When Y<sub>4</sub>S<sub>5</sub>O in Cm (in the unit cell of La<sub>4</sub>S<sub>5</sub>O) is calculated with r2SCAN, the calculated direct band gap is 2.654 eV.